First-principles data

## MgSc2Au4In, slab model of the (11-20) surface, about 12 Å thick ({110} on the underlying cubic axes), with Al for the outermost In
optB88-vdW results
vacuum work function: 4.3 eV

## LaRhSn3(1 0 0) (I4mm), 9.5 Å film
optPBE-vdW results
vacuum work function: 4.2 eV

## Mg2YAu (Cmcm), (110) surface, 12.1 Å film
BEEF-vdW results
vacuum work function: 3.9 eV

## Fe3Al2Ge(10-10) (P63/mmc), 8.4 Å film
PBEsol results
vacuum work function: 4.5 eV

## PdCu2Sn2(11-20) (P-6m2), 8.8 Å film
HSE06 results
vacuum work function: 4.6 eV

## IrIn(0 1 0) (C2/m), 6.7 Å film
PBEsol results
vacuum work function: 4.7 eV

## Pd4AgSn(1 0 0) (C2/m), 16.8 Å film
MS-PBEl results
vacuum work function: 4.3 eV

## W3Mo2 (Fmmm), (010) surface, 4.5 Å film
r2SCAN results
vacuum work function: 4.6 eV

## Co5NiGa6, slab model of the (010) surface, about 12 Å thick ({110} on the underlying cubic axes)
r2SCAN results
remark: doubtful
vacuum work function: 4.7 eV

## Ti2NbGe2(1 0 0) (P4/mbm), 13.6 Å film
BEEF-vdW results
vacuum work function: 4.3 eV

## Sr2MgZn, (110) film, about 14 Å thick (on the ordered crystal's own axes)
r2SCAN results
vacuum work function: 2.7 eV

## Mo3Ru5(11-20) (P-6m2), 5.5 Å film
r2SCAN results
vacuum work function: 4.4 eV

## MgSc5Zn4 (P4/mmm), (101) surface, 9.7 Å film
BEEF-vdW results
vacuum work function: 3.7 eV

## BaCuMnSe3(1 1 0) (Cmcm), 11.4 Å film
r2SCAN+rVV10 results
vacuum work function: 4.3 eV

## TaIr5(1 0 0) (Cmmm), 5.8 Å film
HSE06 results
vacuum work function: 5.1 eV

## Pd4CuAl3(1 1 0) (P4/mmm), 10.7 Å film
r2SCAN results
vacuum work function: 4.8 eV

## CoPtCu(1 0 0) (I4mm), 4.0 Å film
PBEsol+SOC results
vacuum work function: 4.9 eV

## TiMoAl2(0 1 0) (Imm2), 12.6 Å film
WC results
vacuum work function: 4.0 eV

## Y5TeSe5 (C2/m), (010) surface, 8.6 Å film
TM results
vacuum work function: 2.9 eV

## Ti4Co(1 0 0) (I4/m), 3.5 Å film
HSE06 results
vacuum work function: 3.6 eV

## TiCoAl2(11-20) (R3m), 8.5 Å film
r2SCAN results
vacuum work function: 3.5 eV

## ScTeSe4 (C2/m), 2D sheet, 1 layer
mBEEF results
vacuum work function: 6.3 eV

## TaMn2Co3(0 1 0) (Cmmm), 6.2 Å film
PBEsol results
vacuum work function: 4.7 eV

## Ba4PtP, slab model of the (001) surface, about 10 Å thick (on the ordered crystal's own axes), with Rh for the outermost Pt
HSEsol results
vacuum work function: 2.3 eV